We ran r2SCAN+rVV10 on Rb3PdBr6 (space group P21/c) and found that its theoretical Eg is 0.7 eV.
We ran r²SCAN on SnIr4La2Ge3 (space group P-4m2) and found that its theoretical Eg is 0.0 eV.
When C28H46Li2N4 (space group P-1) is calculated with HSE, the theoretical Eg is 1.2 eV.
When Sn3PbSe4 (space group Cmmm) is calculated with HSE, the theoretical Eg is 0.0 eV.
When Zr2MnNa3Se6 (space group C2/m) is calculated with HSE, the theoretical Eg is 0.0 eV.
When BaSrAu10 (space group Pmmm) is calculated with r²SCAN, the theoretical Eg is 0.0 eV.
We ran HSE on Pt2Ir2Rh4Ni (space group C2/m) and found that its theoretical Eg is 0.0 eV.
When NaLiLa2Ti4O12 (space group P1) is calculated with r²SCAN, the theoretical Eg is 2.7 eV.